freestanding HfO2 membrane with (111) faces and 5 cation layers, derived from the polar oIII polymorph (Pca2_1), polar c axis, coverage of 4 HF per 45 Å² on each face
functional: r2SCAN on r2SCAN+rVV10 geometries
remark: not checked against measurements
energy of the crystal that it was cut from relative to the bulk monoclinic (P21/c) phase: 61.7 meV per cation

slab model of the tetragonal Hf0.5Zr0.5O2 (101) surface (P42/nmc, free-standing, 3 cation layers), indexed on a 3.6 × 3.6 × 5.2 Å cell, Hf and Zr in alternate planes, in-plane lattice relaxed, with areas as cut, bare
functional: one-shot HSE06 on r2SCAN+rVV10 orbitals and geometries
remark: not checked against measurements
energy of the crystal that it was cut from relative to the bulk monoclinic (P21/c) phase: 125.9 meV per cation

a free-standing (011) film of 16 cation layers cut from polar orthorhombic (Pca21) ZrO2, polar axis c, bare, faces named by its polarization as cut
functional: LDA on r2SCAN+rVV10 geometries
remark: not checked against measurements
energy of the crystal that it was cut from relative to the bulk monoclinic (P21/c) phase: 40.1 meV per cation